Crystal & Space group & Case & Method & Remark & Result \\
\hline
BiSbTe$_{3}$ & P2/m, No. 10 & substitutional H on the Te site ($\mathrm{H_{Te}}$), an ordered alloy, on the 2n site with 1 Sb + 2 Bi neighbours at a mean 3.04 Å, with the pure elements as reservoirs & rev-vdW-DF2 with HSE06 band edges & an unsure finite-size correction; a lower state may be missing; not checked against measurements & formation energy with the Fermi level at midgap 1.68 eV; defect charge state q (E$_{F}$ at midgap) 1 e \\
luzonite Ga$_{0.75}$Al$_{0.25}$As & - & substitutional Gd on the Al site ($\mathrm{Gd_{Al}}$), an ordered alloy, with the pure elements as reservoirs & rev-vdW-DF2 with HSE06 band edges & the guest's 4f shell is frozen; not checked against measurements & formation energy with the Fermi level at midgap 0.51 eV; defect charge state q (E$_{F}$ at midgap) 0.00 e \\
InAlP2 & P-4m2 & B on P's site, in the growth that favours it most, with chemical potentials relative to the elements of -0.25 eV for B and -0.76 eV for P & r²SCAN with HSE06 band edges & not checked against measurements & formation energy with the Fermi level at midgap 2.77 eV \\
Ga3AlP4 & P-43m & interstitial As, an ordered alloy, with the pure elements as reservoirs & r²SCAN with HSE06 band edges & a lower state may be missing; the guest may have taken a host atom's site; not checked against measurements & formation energy with the Fermi level at midgap 3.98 eV; defect charge state q (E$_{F}$ at midgap) 1 e \\
cubic strontium titanium trioxide & Pm$\bar{3}$m, No. 221 & substitutional Ag on the Ti site ($\mathrm{Ag_{Ti}}$), with the pure elements as reservoirs & r²SCAN with HSE06 band edges & not checked against measurements & formation energy with the Fermi level at midgap 11.42 eV; defect charge state q (E$_{F}$ at midgap) -1 e \\
cubic aluminum monophosphide & - & substitutional Se on the P site ($\mathrm{Se_{P}}$), with the pure elements as reservoirs & HSE06 hybrid DFT & not checked against measurements & formation energy with the Fermi level at midgap -0.45 eV; defect charge state q (E$_{F}$ at midgap) 1 e; formation energy in the +1 charge state with the Fermi level at the valence band maximum -1.59 eV \\
ordered Mg$_{0.5}$Zn$_{0.5}$O & Pmc2$_{1}$, No. 26 & substitutional Mn on the Zn site ($\mathrm{Mn_{Zn}}$), an ordered alloy, with the pure elements as reservoirs & r²SCAN with HSE06 band edges & not checked against measurements & formation energy with the Fermi level at midgap -0.51 eV; defect charge state q (E$_{F}$ at midgap) 0.00 e \\
ordered Ga$_{0.125}$Al$_{0.875}$N & Cm, No. 8 & substitutional Nb on the Ga site ($\mathrm{Nb_{Ga}}$), an ordered alloy, with the pure elements as reservoirs & rev-vdW-DF2 with HSE06 band edges & not checked against measurements & formation energy with the Fermi level at midgap 1.09 eV; defect charge state q (E$_{F}$ at midgap) 2 e \\
tetragonal magnesium difluoride & - & substitutional Mn on the Mg site ($\mathrm{Mn_{Mg}}$), with the pure elements as reservoirs & rev-vdW-DF2 with HSE06 band edges & not checked against measurements & formation energy with the Fermi level at midgap 3.85 eV; defect charge state q (E$_{F}$ at midgap) 0.00 e \\
rhombohedral Bi2Se3 & R-3m & Sn on Bi's site, with the pure elements as reservoirs & HSE06 hybrid DFT & not checked against measurements & formation energy with the Fermi level at midgap 0.18 eV; defect charge state q (E$_{F}$ at midgap) 1 e; formation energy in the +1 charge state with the Fermi level at the valence band maximum -0.23 eV; formation energy in the -1 charge state with the Fermi level at the valence band maximum 0.82 eV \\
ordered Mg$_{0.75}$Cd$_{0.25}$Te & P$\bar{4}$3m, No. 215 & interstitial Au atom ($\mathrm{Au_{i}}$), an ordered alloy, with the pure elements as reservoirs & r²SCAN+rVV10 with HSE06 band edges & a lower state may be missing; not checked against measurements & formation energy with the Fermi level at midgap 1.16 eV; defect charge state q (E$_{F}$ at midgap) 1 e \\
α-diarsenic tritelluride & - & substitutional Pb on the As site ($\mathrm{Pb_{As}}$), on the 4i site with 3 Te neighbours at a mean 2.67 Å, with the pure elements as reservoirs & rev-vdW-DF2 with HSE06 band edges & not checked against measurements & formation energy with the Fermi level at midgap -0.38 eV; defect charge state q (E$_{F}$ at midgap) -1 e \\
rock-salt lead monoselenide & - & substitutional F on the Se site ($\mathrm{F_{Se}}$), with the pure elements as reservoirs & rev-vdW-DF2 with HSE06 band edges & not checked against measurements & formation energy with the Fermi level at midgap -1.87 eV; defect charge state q (E$_{F}$ at midgap) 1 e \\
ordered In$_{0.25}$Al$_{0.75}$As & P$\bar{4}$3m, No. 215 & substitutional Re on the In site ($\mathrm{Re_{In}}$), an ordered alloy, with the pure elements as reservoirs & r²SCAN with HSE06 band edges & not checked against measurements & formation energy with the Fermi level at midgap 3.49 eV; defect charge state q (E$_{F}$ at midgap) 0.00 e \\
IGZO & R3m, No. 160 & interstitial Co atom ($\mathrm{Co_{i}}$), with the pure elements as reservoirs & r²SCAN with HSE06 band edges & a lower state may be missing; not checked against measurements & formation energy with the Fermi level at midgap 0.67 eV; defect charge state q (E$_{F}$ at midgap) 2 e \\
ordered Mg$_{0.125}$Zn$_{0.875}$Se & F$\bar{4}$3m, No. 216 & substitutional C on the Mg site ($\mathrm{C_{Mg}}$), an ordered alloy, with the pure elements as reservoirs & HSE06 hybrid DFT & not checked against measurements & formation energy with the Fermi level at midgap 7.57 eV; defect charge state q (E$_{F}$ at midgap) 1 e; formation energy in the +2 charge state with the Fermi level at the valence band maximum 5.34 eV; formation energy in the +1 charge state with the Fermi level at the valence band maximum 6.32 eV; formation energy in the 0 charge state with the Fermi level at the valence band maximum 7.99 eV \\
C-type scandium sesquioxide & - & substitutional Rh on the Sc site ($\mathrm{Rh_{Sc}}$), on the 8a site with 6 O neighbours at a mean 2.12 Å, with the pure elements as reservoirs & HSE06 hybrid DFT & a hybrid suits this metal reservoir poorly; not checked against measurements & formation energy with the Fermi level at midgap 7.23 eV; defect charge state q (E$_{F}$ at midgap) 0.00 e; formation energy in the +4 charge state with the Fermi level at the valence band maximum 4.75 eV; formation energy in the +2 charge state with the Fermi level at the valence band maximum 4.84 eV; formation energy in the +1 charge state with the Fermi level at the valence band maximum 5.57 eV; formation energy in the 0 charge state with the Fermi level at the valence band maximum 7.23 eV \\
ordered In$_{0.25}$Al$_{0.75}$P & P$\bar{4}$3m, No. 215 & substitutional Gd on the In site ($\mathrm{Gd_{In}}$), an ordered alloy, with the pure elements as reservoirs & HSE06 hybrid DFT & the guest's 4f shell is frozen; not checked against measurements & formation energy with the Fermi level at midgap -0.77 eV; defect charge state q (E$_{F}$ at midgap) 0.00 e; formation energy in the 0 charge state with the Fermi level at the valence band maximum -0.77 eV \\
ceria (CeO2) & Fm-3m & interstitial K, with the pure elements as reservoirs & rev-vdW-DF2 with HSE06 band edges & a lower state may be missing; not checked against measurements & formation energy with the Fermi level at midgap 1.93 eV; defect charge state q (E$_{F}$ at midgap) 1 e \\
ordered Hf$_{0.5}$Zr$_{0.5}$O$_{2}$ & Cmmm, No. 65 & substitutional Re on the Hf site ($\mathrm{Re_{Hf}}$), with the pure elements as reservoirs & HSE06 hybrid DFT & a hybrid suits this metal reservoir poorly; not checked against measurements & formation energy with the Fermi level at midgap 6.99 eV; defect charge state q (E$_{F}$ at midgap) 0.00 e; formation energy in the +3 charge state with the Fermi level at the valence band maximum 0.63 eV; formation energy in the +2 charge state with the Fermi level at the valence band maximum 2.28 eV; formation energy in the +1 charge state with the Fermi level at the valence band maximum 4.47 eV; formation energy in the 0 charge state with the Fermi level at the valence band maximum 6.99 eV \\
ordered Ga$_{0.25}$Al$_{0.75}$P & P$\bar{4}$3m, No. 215 & substitutional Li on the Al site ($\mathrm{Li_{Al}}$), an ordered alloy, with the pure elements as reservoirs & HSE06 hybrid DFT & not checked against measurements & formation energy with the Fermi level at midgap 2.25 eV; defect charge state q (E$_{F}$ at midgap) -2 e; formation energy in the +4 charge state with the Fermi level at the valence band maximum 2.19 eV; formation energy in the -1 charge state with the Fermi level at the valence band maximum 3.77 eV; formation energy in the -2 charge state with the Fermi level at the valence band maximum 4.56 eV \\
ordered GeSe$_{0.75}$S$_{0.25}$ & P$\bar{1}$, No. 2 & substitutional Bi on the Se site ($\mathrm{Bi_{Se}}$), an ordered alloy, on the 2i site with 3 Ge neighbours at a mean 2.57 Å, with the pure elements as reservoirs & rev-vdW-DF2 with HSE06 band edges & not checked against measurements & formation energy with the Fermi level at midgap 1.65 eV; defect charge state q (E$_{F}$ at midgap) -1 e \\
Zn4SeS3 & P-43m & Re on Zn's site, an ordered alloy, with the pure elements as reservoirs & r²SCAN with HSE06 band edges & not checked against measurements & formation energy with the Fermi level at midgap 4.22 eV; defect charge state q (E$_{F}$ at midgap) 1 e \\
stibnite diantimony trisulfide & - & substitutional Sr on the Sb site ($\mathrm{Sr_{Sb}}$), on the 4c site with 6 S neighbours at a mean 2.84 Å, with the pure elements as reservoirs & HSE06 hybrid DFT & not checked against measurements & formation energy with the Fermi level at midgap -4.01 eV; defect charge state q (E$_{F}$ at midgap) -1 e; formation energy in the +1 charge state with the Fermi level at the valence band maximum -4.10 eV; formation energy in the -1 charge state with the Fermi level at the valence band maximum -3.09 eV \\
ordered Mg$_{0.25}$Zn$_{0.75}$Se & P$\bar{4}$3m, No. 215 & substitutional Re on the Mg site ($\mathrm{Re_{Mg}}$), an ordered alloy, with the pure elements as reservoirs & rev-vdW-DF2 with HSE06 band edges & not checked against measurements & formation energy with the Fermi level at midgap 5.36 eV; defect charge state q (E$_{F}$ at midgap) 1 e \\
wurtzite cadmium(II) selenide & - & substitutional Pt on the Cd site ($\mathrm{Pt_{Cd}}$), in the growth that favours it most, with chemical potentials relative to the elements of -0.2 eV for Pt and -0.89 eV for Cd & r²SCAN+rVV10 with HSE06 band edges & not checked against measurements & formation energy with the Fermi level at midgap 2.23 eV \\
zircon-type ZrSiO$_{4}$ & - & interstitial Ti atom ($\mathrm{Ti_{i}}$), with the pure elements as reservoirs & rev-vdW-DF2 with HSE06 band edges & a lower state may be missing; an unsure finite-size correction; not checked against measurements & formation energy with the Fermi level at midgap 1.28 eV; defect charge state q (E$_{F}$ at midgap) 3 e \\
2H-molybdenum(IV) selenide & - & substitutional Ca on the Mo site ($\mathrm{Ca_{Mo}}$), with the pure elements as reservoirs & r²SCAN+rVV10 with HSE06 band edges & not checked against measurements & formation energy with the Fermi level at midgap 1.63 eV; defect charge state q (E$_{F}$ at midgap) -1 e \\
rhombohedral diantimony tritelluride & - & substitutional Er on the Sb site ($\mathrm{Er_{Sb}}$), with the pure elements as reservoirs & r²SCAN+rVV10 with HSE06 band edges & an unsure finite-size correction; the guest's 4f shell is frozen; not checked against measurements & formation energy with the Fermi level at midgap -3.49 eV; defect charge state q (E$_{F}$ at midgap) 0.00 e \\
ordered AlSb$_{0.5}$As$_{0.5}$ & P$\bar{4}$m2, No. 115 & interstitial Zn atom ($\mathrm{Zn_{i}}$), an ordered alloy, with the pure elements as reservoirs & HSE06 hybrid DFT & a lower state may be missing; not checked against measurements & formation energy with the Fermi level at midgap 1.70 eV; defect charge state q (E$_{F}$ at midgap) 1 e; formation energy in the +2 charge state with the Fermi level at the valence band maximum 0.63 eV; formation energy in the +1 charge state with the Fermi level at the valence band maximum 1.03 eV; formation energy in the 0 charge state with the Fermi level at the valence band maximum 1.91 eV \\
YAG (yttrium aluminium garnet) & Ia$\bar{3}$d, No. 230 & substitutional Pd on the Y site ($\mathrm{Pd_{Y}}$), with the pure elements as reservoirs & r²SCAN with HSE06 band edges & not checked against measurements & formation energy with the Fermi level at midgap 10.11 eV; defect charge state q (E$_{F}$ at midgap) -1 e \\
Aurivillius-phase strontium bismuth tantalum oxide & Cmc2$_{1}$, No. 36 & interstitial Ar atom ($\mathrm{Ar_{i}}$), with the pure elements as reservoirs & HSE06 hybrid DFT & a lower state may be missing; not checked against measurements & formation energy with the Fermi level at midgap 4.16 eV; defect charge state q (E$_{F}$ at midgap) 0.00 e; formation energy in the 0 charge state with the Fermi level at the valence band maximum 4.16 eV \\